DFT results

| Crystal | Space group | Case | Theory | Result |
|---|---|---|---|---|
| Sc2GeSiO7 | Cm | +4.5% shear strain between [010] and [001] | PET-MAD-S 1.6 (machine-learned potential) | energy relative to the unstrained cell 6.092 meV/atom; shear stress 3.608 GPa |
| orthorhombic Zr2TiO6 | Immm | - | HSE06 | theoretical band gap 3.3 eV |
| beta-indium monoselenide | - | under an applied pressure of 2 GPa | LDA | lowest optical phonon at the zone centre (negative if imaginary) 26.21 cm⁻¹ |
| monoclinic Pt2TaSe4Te2 | C2/m | keeping the VPt2Se4Te2 lattice | PBE | density of states within about 0.2 eV of the Fermi level 0.680 states/eV per atom |